| Formula | Symmetry | Case | Theory | Result | experiment |
|---|---|---|---|---|---|
| CsTaS3 | Cmc21 | - | r²SCAN+rVV10 | atomic volume 27.9 A^3/atom | - |
| tetragonal V4Ca5O9 | I4/mmm, #139 | - | DFT (r2SCAN) | magnetic moment 0.00 μB per atom | - |
| orthorhombic Ga2Ca5As6 | Pbam, #55 | - | r²SCAN+rVV10 | crystal density 4.28 g/cm3; energy relative to competing phases -20 meV atom⁻¹; cohesive energy 3.87 eV atom⁻¹ | density 4.11 g/cm³ (orthorhombic, directly measured) |
| cubic sodium ferrite | Fd-3m, #227 | - | hybrid DFT (HSE06) | HSE06 band gap reduction on ferromagnetic spin alignment 0.36 eV; HSE06 energy gap of the FM spin configuration 2.51 eV | - |
| LaIrO3 | Pnma | - | DFT (r2SCAN) | crystal density 9.89 g/cm3; energy relative to competing phases 65 meV atom⁻¹; cohesive energy 6.15 eV atom⁻¹ | - |
| triclinic VScCl2F4 | P1, #1 | gap: own, wavelength: 589, thickness: 500 | r²SCAN+U with independent particles and r²SCAN+U's gap | ion-clamped dielectric constant within the independent-particle approximation (IPA) 3.32 | - |
| monoclinic H4POBr | Cm, #8 | - | hybrid DFT (HSE06) | calculated band gap Eg 4.48 eV | - |
| TaVO5 | Pnma | - | r²SCAN+U | bulk elastic modulus 124 GPa | - |
| monoclinic ZrCuCs3S4 | P21, #4 | - | DFT (r2SCAN) | magnetic moment 0.00 μB per atom | - |
| ScCo4Pd | P-6m2 | - | DFT (r2SCAN) | magnetic moment 1.10 μB per atom | - |
| tetragonal lanthanum oxide chloride | P4/nmm, #129 | - | r²SCAN+rVV10 | calculated band gap Eg 4.47 eV | - |
| Sr2GaUO6 | P21/c | - | DFT (r2SCAN) | site magnetic moment (max.) 0.87 μ_B; saturation magnetic polarisation Js 0.00 T; energetic preference for ferromagnetism over the lowest-lying alternative ordering -1 meV per magnetic atom | - |